According to PBEsol, MnCo4Fe4 (I4/mmm) (remark: doubtful) has a formation energy of 0.04 eV/atom.